Simulation summary

one-shot HSE06 on r²SCAN+rVV10 orbitals and geometries predicts that an m-HfO<sub>2</sub> (001) slab in vacuum (P21/c, 6 cation layers) (2×1 cell, bare, doped with 2 Y for Hf and 1 O vacancy per 53 Å² cell, dopants in the outermost cation layer) (remark: not checked against measurements) has a solution energy (taking up bixbyite Y2O3 and giving off monoclinic HfO2) of -0.127 eV per Y.
LDA on r²SCAN+rVV10 geometries gives a free-standing (001) film of 6 cation layers cut from polar orthorhombic (Pca21) Hf0.5Zr0.5O2 (polar axis c, Hf and Zr in alternate planes, 1×2 cell, with 2 × (OH⁻ added on the positive face and H⁺ added on the negative face), doped with 2 Y for Hf and 1 O vacancy per 53 Å² cell, dopants in the middle layers) (remark: not checked against measurements; the doped film is only metastable; includes a lasting rearrangement of the host) a solution energy (taking up bixbyite Y2O3 and giving off monoclinic HfO2) of -0.079 eV per Y.
one-shot HSE06 on r²SCAN+rVV10 orbitals and geometries gives a freestanding (101)-oriented tetragonal ZrO<sub>2</sub> (P42/nmc) thin film with a thickness of 6 cation layers (indexed on a 3.6 × 3.6 × 5.2 Å cell, 1×2 cell, bare, doped with 2 Y for Zr and 1 O vacancy per 91 Å² cell, dopants in the outermost cation layer) (remark: not checked against measurements) a solution energy (taking up bixbyite Y2O3 and giving off monoclinic ZrO2) of -0.861 eV per Y.